Simulation summary

H3 P1 Se4 [#8] | MACE-MPA-0+D3(BJ) (machine-learned potential) | cell volume per atom 23 A^3/atom